Computed values

* SiH₂Cl₂* dissociation to SiH₂Cl* + Cl* on the (101̄2) face of Si-terminated NbSi₂ carrying 3.9 N(CH₃)₂ per nm², 1.53 nm² cell: harmonic transition-state theory on r²SCAN+rVV10//rev-vdW-DF2 (remark: the same calculation in rev-vdW-DF2 missed its lab check on clean surfaces' barriers; an adsorbed state may be short-lived; it may split as it lands; the barrier may be far too high, as the path may not begin at the reactant's lowest pose; the layer rearranges into a higher form than its reference, and a lower one may exist; getting through the layer probably has a higher barrier; the saddle is mainly another motion than the bond's breaking; further bonds break past the saddle) log10 of the forward rate constant in s⁻¹ at 200 °C 8.6, log10 of the forward rate constant in s⁻¹ at 300 °C 9.1, log10 of the forward rate constant in s⁻¹ at 400 °C 9.5
* surface reaction Co(CH₂CHCH₂)(CO)_ads → Co(CH₂CHCH₂)_ads + CO_ads at the Co/Si-terminated (110) surface of CoSi₂: harmonic transition-state theory on RPBE//rev-vdW-DF2 log10 of the forward rate constant in s⁻¹ at 200 °C 10.1, log10 of the forward rate constant in s⁻¹ at 300 °C 10.6, log10 of the forward rate constant in s⁻¹ at 400 °C 10.9, log10 kb (s⁻¹ per site, unit coverages) at 300 °C 1.0
* Ta(CH₃)₃(NH₃)Cl₂(ads) → Ta(CH₃)₃Cl₂(ads) + NH₃(ads) on ε-TaN(101̄1) (N termination): harmonic transition-state theory on r²SCAN+rVV10//rev-vdW-DF2 (remark: the same calculation in rev-vdW-DF2 missed its lab check on barriers) log10 of the forward rate constant in s⁻¹ at 200 °C 9.2, log10 of the forward rate constant in s⁻¹ at 300 °C 10.3, log10 of the forward rate constant in s⁻¹ at 400 °C 11.0, log10 kb (s⁻¹ per site, unit coverages) at 300 °C -1.4
* the reaction AlH(CH3)2F* → Al(CH3)2F* + H* on Al/Ru-terminated RuAl(110): harmonic transition-state theory on rev-vdW-DF2 (remark: this method missed its lab check on barriers; the saddle has no imaginary mode on a rigid slab; the saddle is mainly another motion than the bond's breaking) log10 of the forward rate constant in s⁻¹ at 200 °C 12.4, log10 of the forward rate constant in s⁻¹ at 300 °C 12.4, log10 of the forward rate constant in s⁻¹ at 400 °C 12.4, log10 kb (s⁻¹ per site, unit coverages) at 300 °C 6.5
* elementary step Al(CH₃)₂Cl* → Al(CH₃)₂* + Cl* on IrAl(110) (Al/Ir termination) precovered with 7.8 Cl nm⁻², 1.02 nm² cell: harmonic transition-state theory on RPBE//rev-vdW-DF2 (remark: the surface itself rearranges; the layer rearranges into a higher form than its reference, and a lower one may exist; an adsorbed state may be short-lived; it may split as it lands; no saddle was found on the path; may be too fast, as any rise to the separated fragments isn't counted; the reactant is unbound in this method, so this means little) log10 of the forward rate constant in s⁻¹ at 200 °C 1.7, log10 of the forward rate constant in s⁻¹ at 300 °C 4.0, log10 of the forward rate constant in s⁻¹ at 400 °C 5.6
* CHCHNH₂(ads) → CHCHNH(ads) + H(ads) on Al-terminated NiAl(100): harmonic transition-state theory on r²SCAN+rVV10//rev-vdW-DF2 (remark: the same calculation in rev-vdW-DF2 missed its lab check on barriers) log10 of the forward rate constant in s⁻¹ at 200 °C 1.3, log10 of the forward rate constant in s⁻¹ at 300 °C 3.5, log10 of the forward rate constant in s⁻¹ at 400 °C 5.1, log10 kb (s⁻¹ per site, unit coverages) at 300 °C -2.4
* reaction Mo((CH3)3CN)2(HN(CH3)2)(NH)* → Mo((CH3)3CN)2(NH)* + HN(CH3)2* on Mo/N-terminated β-Mo2N(001): harmonic transition-state theory on optB88-vdW//rev-vdW-DF2 (remark: the same calculation in rev-vdW-DF2 missed its lab check on barriers) log10 of the forward rate constant in s⁻¹ at 200 °C 9.0, log10 of the forward rate constant in s⁻¹ at 300 °C 9.7, log10 of the forward rate constant in s⁻¹ at 400 °C 10.2
* Al(CH₃)₃Br* → Al(CH₃)₃* + Br* step on Al-terminated D0₂₃-ZrAl₃(110): harmonic transition-state theory on r²SCAN+rVV10//rev-vdW-DF2 (remark: the same calculation in rev-vdW-DF2 missed its lab check on barriers; only an estimate, as no saddle converged) log10 of the forward rate constant in s⁻¹ at 200 °C 11.0, log10 of the forward rate constant in s⁻¹ at 300 °C 11.2, log10 of the forward rate constant in s⁻¹ at 400 °C 11.3, log10 kb (s⁻¹ per site, unit coverages) at 300 °C 5.2
* surface dissociation step SiH₂N(CH₃)₂* + * → SiHN(CH₃)₂* + H* on Si/Ti-terminated Ti₅Si₃(0001): harmonic transition-state theory on r²SCAN+rVV10//rev-vdW-DF2 (remark: the same calculation in rev-vdW-DF2 missed its lab check on barriers; run without spin, with rev-vdW-DF2's change with spin added; the program warned about an electronic state) log10 of the forward rate constant in s⁻¹ at 200 °C 7.5, log10 of the forward rate constant in s⁻¹ at 300 °C 8.4, log10 of the forward rate constant in s⁻¹ at 400 °C 9.1, log10 kb (s⁻¹ per site, unit coverages) at 300 °C 1.9
* the reaction RhF6* → RhF5* + F* on Rh(111) precovered with 11.9 Al per nm², 1.01 nm² cell: harmonic transition-state theory on r²SCAN+rVV10//rev-vdW-DF2 (remark: the same calculation in rev-vdW-DF2 missed its lab check on clean surfaces' barriers; it may split as it lands; the search may have missed a lower arrangement of the layer; the slab's lower magnetic state isn't used; may be too fast, as any rise to the separated fragments isn't counted; further bonds break past the saddle) log10 of the forward rate constant in s⁻¹ at 200 °C 11.6, log10 of the forward rate constant in s⁻¹ at 300 °C 11.7, log10 of the forward rate constant in s⁻¹ at 400 °C 11.8
* surface reaction CCHCHCC_ads → CHCC_ads + CHC_ads on Mo₅Si₃(110), Si termination: harmonic transition-state theory on rev-vdW-DF2 (remark: this method missed its lab check on barriers) log10 of the forward rate constant in s⁻¹ at 200 °C -5.6, log10 of the forward rate constant in s⁻¹ at 300 °C -2.3, log10 of the forward rate constant in s⁻¹ at 400 °C 0.0, log10 kb (s⁻¹ per site, unit coverages) at 300 °C 2.2
* SiH₂Cl₂* dissociation to SiH₂Cl* + Cl* on the (101̄2) face of Si-terminated TaSi₂ carrying 7.9 CH₃ per nm², 1.53 nm² cell: harmonic transition-state theory on rev-vdW-DF2 (remark: this method missed its lab check on clean surfaces' barriers; the surface itself rearranges; an adsorbed state may be short-lived; it may split as it lands; the layer has a lower arrangement that the search missed; the layer rearranges into a higher form than its reference, and a lower one may exist; the barrier may be far too high, as the top wasn't joined to the reactant; no saddle, as the path falls straight to the products; further bonds break past the saddle) log10 of the forward rate constant in s⁻¹ at 200 °C -12.7, log10 of the forward rate constant in s⁻¹ at 300 °C -8.7, log10 of the forward rate constant in s⁻¹ at 400 °C -5.9
* surface reaction CH₃OH_ads → CH₃O_ads + H_ads on Ru(0001) with 9.8 × 10¹⁴ cm⁻² of preadsorbed CO, 1.02 nm² cell: harmonic transition-state theory on r²SCAN+rVV10//rev-vdW-DF2 (remark: the same calculation in rev-vdW-DF2 missed its lab check on clean surfaces' barriers; the barrier may be too high, as the path starts above the reactants' lowest state) log10 of the forward rate constant in s⁻¹ at 200 °C 3.8, log10 of the forward rate constant in s⁻¹ at 300 °C 5.5, log10 of the forward rate constant in s⁻¹ at 400 °C 6.6, log10 kb (s⁻¹ per site, unit coverages) at 300 °C 0.5
* the reaction Al(CH3)3* → Al(CH3)2* + CH3* on Al/Rh-terminated RhAl(110) precovered with 15.8 Rh per nm², 1.01 nm² cell: harmonic transition-state theory on r²SCAN+rVV10//rev-vdW-DF2 (remark: the same calculation in rev-vdW-DF2 missed its lab check on clean surfaces' barriers; a bond is so stretched that an adsorbate may be little more than its pieces; an adsorbed state may be short-lived; it may split as it lands; only an estimate, as no saddle converged; further bonds break past the saddle) log10 of the forward rate constant in s⁻¹ at 200 °C 11.1, log10 of the forward rate constant in s⁻¹ at 300 °C 11.4, log10 of the forward rate constant in s⁻¹ at 400 °C 11.6
* reaction Cu(hfac)(cod)* → Cu(CF3C(O)CC(CF3)O)(cod)* + H* on Al/Cu-terminated η2-CuAl(001) (axes b < c < a), cod: 1,5-cyclooctadiene, hfac: hexafluoroacetylacetonate: harmonic transition-state theory on RPBE//rev-vdW-DF2 (remark: an adsorbed state has a lower form, perhaps behind a barrier; it probably has a faster way to split) log10 of the forward rate constant in s⁻¹ at 200 °C -14.1, log10 of the forward rate constant in s⁻¹ at 300 °C -9.3, log10 of the forward rate constant in s⁻¹ at 400 °C -5.9
* HBr dissociation (HBr* → Br* + H*) on Al₃Ti(110), Al terminated, at a Br precoverage of 8.6 per nm², 1.4 nm² cell: harmonic transition-state theory on rev-vdW-DF2 (remark: this method missed its lab check on clean surfaces' barriers; the surface itself rearranges; the layer rearranges into a lower form than its reference; the layer has a lower arrangement that the search missed; counts from the reactant's rearranged layer; may include a further rebuilding of the surface) log10 of the forward rate constant in s⁻¹ at 200 °C 2.0, log10 of the forward rate constant in s⁻¹ at 300 °C 3.6, log10 of the forward rate constant in s⁻¹ at 400 °C 4.7
* the reaction SiHOC(CH3)(CHC(CH3)(O))* → SiOC(CH3)(CHC(CH3)(O))* + H* on Pt(111): harmonic transition-state theory on r²SCAN+rVV10//rev-vdW-DF2 (remark: the same calculation in rev-vdW-DF2 missed its lab check on barriers) log10 of the forward rate constant in s⁻¹ at 200 °C 9.7, log10 of the forward rate constant in s⁻¹ at 300 °C 10.3, log10 of the forward rate constant in s⁻¹ at 400 °C 10.7, log10 kb (s⁻¹ per site, unit coverages) at 300 °C 8.6
* surface reaction Mo(cyclo[CCHCHCHCHCH])(C₆H₆)_ads → Mo(C₆H₆)_ads + cyclo[CCHCHCHCHCH]_ads on Mo(110): harmonic transition-state theory on r²SCAN+rVV10//rev-vdW-DF2 (remark: the same calculation in rev-vdW-DF2 missed its lab check on barriers; an adsorbate's ring lies on the surface, and has nearly left its metal; the saddle has no imaginary mode on a rigid slab) log10 of the forward rate constant in s⁻¹ at 200 °C 1.8, log10 of the forward rate constant in s⁻¹ at 300 °C 3.8, log10 of the forward rate constant in s⁻¹ at 400 °C 5.2, log10 kb (s⁻¹ per site, unit coverages) at 300 °C 6.7
* reaction Ni(cyclo[CCHCHCHCH])(NO)* → Ni(NO)* + cyclo[CCHCHCHCH]* on Ni-terminated δ-Ni2Si(100) (axes b < a < c): harmonic transition-state theory on RPBE//rev-vdW-DF2 (remark: an adsorbate's ring lies on the surface, and has nearly left its metal) log10 of the forward rate constant in s⁻¹ at 200 °C 7.0, log10 of the forward rate constant in s⁻¹ at 300 °C 8.0, log10 of the forward rate constant in s⁻¹ at 400 °C 8.8
* splitting of surface-bound Si₂H₆ into adsorbed SiH₃SiH₂ and one hydrogen adatom on the silicon-terminated (112) face of tetragonal WSi₂ precovered with 8.0 chlorine atoms per square nanometer, 1.24 nm² cell: harmonic transition-state theory on rev-vdW-DF2 (remark: this method missed its lab check on clean surfaces' barriers; the surface itself rearranges; the layer has a lower arrangement that the search missed; the saddle has no imaginary mode on a rigid slab; may include a further rebuilding of the surface) log10 of the forward rate constant in s⁻¹ at 200 °C 4.7, log10 of the forward rate constant in s⁻¹ at 300 °C 5.7, log10 of the forward rate constant in s⁻¹ at 400 °C 6.3
* the reaction MoBr4* → MoBr3* + Br* on Si-terminated Mo3Si(110) precovered with 7.4 Cl per nm², 1.35 nm² cell: harmonic transition-state theory on optB88-vdW//rev-vdW-DF2 (remark: the same calculation in rev-vdW-DF2 missed its lab check on clean surfaces' barriers; the layer rearranges into a higher form than its reference, and a lower one may exist; may be too fast, as any rise to the separated fragments isn't counted) log10 of the forward rate constant in s⁻¹ at 200 °C 8.5, log10 of the forward rate constant in s⁻¹ at 300 °C 9.1, log10 of the forward rate constant in s⁻¹ at 400 °C 9.6
* elementary step SiBr₂CH₃(ad) → CH₃(ad) + SiBr₂(ad) on HfSi(210) terminated by Si atoms (axis order b < c < a): harmonic transition-state theory on RPBE//rev-vdW-DF2 log10 of the forward rate constant in s⁻¹ at 200 °C -1.2, log10 of the forward rate constant in s⁻¹ at 300 °C 1.3, log10 of the forward rate constant in s⁻¹ at 400 °C 3.0, log10 kb (s⁻¹ per site, unit coverages) at 300 °C 10.5
* Ir(CH₂CHCH₂)(CO)₃* + O* → Ir(CH₂CHCH)(CO)₃* + OH* step on the (100) surface of Ir: harmonic transition-state theory on RPBE//rev-vdW-DF2 log10 k_fwd (s⁻¹ per site, unit coverages) at 200 °C 0.9, log10 k_fwd (s⁻¹ per site, unit coverages) at 300 °C 3.0, log10 k_fwd (s⁻¹ per site, unit coverages) at 400 °C 4.6, log10 kb (s⁻¹ per site, unit coverages) at 300 °C -1.4
* surface dissociation step Hf(NH₃)Br₃* + * → Hf(NH₃)Br₂* + Br* on Hf/N-terminated HfN(100): harmonic transition-state theory on RPBE//rev-vdW-DF2 log10 of the forward rate constant in s⁻¹ at 200 °C 9.5, log10 of the forward rate constant in s⁻¹ at 300 °C 10.1, log10 of the forward rate constant in s⁻¹ at 400 °C 10.4, log10 kb (s⁻¹ per site, unit coverages) at 300 °C 7.8
* Si₃H₈* → SiH₃SiH₂SiH₂* + H* on Ni-precovered, Si-terminated NiSi₂(111) (15.6 Ni/nm²), 1.15 nm² cell: harmonic transition-state theory on r²SCAN+rVV10//rev-vdW-DF2 (remark: the same calculation in rev-vdW-DF2 missed its lab check on clean surfaces' barriers; an adsorbate has partly split; it may split as it lands) log10 of the forward rate constant in s⁻¹ at 200 °C 10.8, log10 of the forward rate constant in s⁻¹ at 300 °C 11.3, log10 of the forward rate constant in s⁻¹ at 400 °C 11.6
* the reaction SiH2Cl2* → SiHCl2* + H* on Co/Si-terminated CoSi(100) precovered with 2.6 acac per nm², 1.56 nm² cell, acac: acetylacetonate: harmonic transition-state theory on rev-vdW-DF2 (remark: this method missed its lab check on clean surfaces' barriers; it may split as it lands) log10 of the forward rate constant in s⁻¹ at 200 °C 9.5, log10 of the forward rate constant in s⁻¹ at 300 °C 9.9, log10 of the forward rate constant in s⁻¹ at 400 °C 10.2
* reaction SiCl₄* → SiCl₃* + Cl* on Ru/Si-terminated CsCl-type RuSi(110) with 2.1 trimethylenemethane (tmm) per nm² preadsorbed, 0.97 nm² cell, tmm: trimethylenemethane: harmonic transition-state theory on rev-vdW-DF2 (remark: this method missed its lab check on clean surfaces' barriers; may be too fast, as any rise to the separated fragments isn't counted; DFT didn't follow the whole path) log10 of the forward rate constant in s⁻¹ at 200 °C 5.4, log10 of the forward rate constant in s⁻¹ at 300 °C 6.6, log10 of the forward rate constant in s⁻¹ at 400 °C 7.5, log10(sr) at 300 °C, with sr the reactive sticking coefficient without blocking by the layer -5.3
* the reaction Si2Cl6* → SiCl2SiCl3* + Cl* on Ni/Si-terminated NiSi(111) precovered with 1.9 (EtCp) per nm², 1.54 nm² cell: harmonic transition-state theory on RPBE//rev-vdW-DF2 (remark: the barrier may be too low, as DFT didn't follow the whole path; may be too fast, as any rise to the separated fragments isn't counted; the reactant is unbound in this method, so this means little) log10 of the forward rate constant in s⁻¹ at 200 °C 4.9, log10 of the forward rate constant in s⁻¹ at 300 °C 6.4, log10 of the forward rate constant in s⁻¹ at 400 °C 7.5
* surface reaction Co(cyclo[CCHCHCHCH])(CO)₂_ads → Co(CO)₂_ads + cyclo[CCHCHCHCH]_ads on Co(0001): harmonic transition-state theory on optB88-vdW//rev-vdW-DF2 (remark: the same calculation in rev-vdW-DF2 missed its lab check on barriers; a ligand is bound by another atom than usual; an adsorbate's ring lies on the surface, and has nearly left its metal) log10 of the forward rate constant in s⁻¹ at 200 °C 4.0, log10 of the forward rate constant in s⁻¹ at 300 °C 5.5, log10 of the forward rate constant in s⁻¹ at 400 °C 6.6